AlTaO4 (Cmmm)
functional: PET-OMAD-S (machine-learned potential)
remark: without LO-TO splitting
highest-frequency Γ mode without LO–TO splitting: 831 cm^-1

Sn3Ge4Si5 (P3m1), -0.5% biaxial strain in the (0001) plane
functional: HSE06
computed bandgap: 0.00 eV

Pb₆C₅Ge (No. 8)
functional: PBEsol
remark: doubtful: it includes the strain energy of another functional's geometry
formation energy: 1.35 eV atom⁻¹

PtLa₂SiO₆ (No. 123)
functional: LAK
remark: doubtful
electronic density of states near the Fermi level (within about 0.2 eV): 0.039 states/eV per atom

PbTiBa₂O₆ (No. 123), at 2.5 GPa
functional: PBE
volumetric change: -1.891 %

beta-V₂Zn₂O₇, on the lattice of Zn2As2O7
functional: PBE
mean nearest-neighbor separation: 1.775 Å
average V-site bond length (4 nearest neighbors): 1.728 Å

ordered In₀.₅Ga₀.₅Te, 2D sheet
functional: PBE+D3(BJ)
remark: without LO-TO splitting
highest-frequency Γ mode without LO–TO splitting: 243 cm^-1

ordered Mg₀.₅Zn₀.₅O (No. 156), -0.75% uniaxial strain along [0001]
functional: rigid-ion Morse (force field)
ΔE vs. the undeformed cell: 0.130 meV per atom
uniaxial stress (tension positive): -0.473 GPa

GaSe, sheet, +1% biaxial strain in its plane
functional: PBEsol
electron affinity χ: 3.96 eV

Ni₅GdGe (No. 194)
functional: PBE+U
formation energy: -0.35 eV atom⁻¹

AlGaBSb₃ (No. 20)
functional: PBE
V/N: 25.5 Å3/atom

ordered ZnS₀.₆₂₅Se₀.₃₇₅ (No. 156), +2% uniaxial strain along [1-100], other dimensions held
functional: HSE06@PBE
computed bandgap: 2.39 eV

Al3PAs2 (P3m1), +3% shear strain between [11-20] and [0001]
functional: SevenNet-0 (machine-learned potential)
ΔE vs. the undeformed cell: 2.006 meV per atom
τ_shear: 0.946 GPa

Ta₂ScYO₈ (No. 3), +1.6% biaxial strain in the (001) plane
functional: AM05
remark: doubtful
electron band mass: 2.03 m_0

Nb3Te4 (P63/m), -1% uniaxial strain along [1-100]
functional: PBE
electronic density of states near the Fermi level (within about 0.4 eV): 0.450 states/eV per atom
ΔE vs. the undeformed cell: 0.550 meV per atom
uniaxial stress (tension positive): -0.670 GPa

Co₃IrGeSi₃ (No. 146), at 10 GPa
functional: PBEsol
unit cell dimension a: 6.291 Å
cell parameter along the c axis: 7.827 Å
density: 9.764 g/cm^3
mean nearest-neighbor separation: 2.326 Å
minimum first-shell coordination distance d_min of Co: 2.316 Å
first-shell Co bond distance (max.): 2.786 Å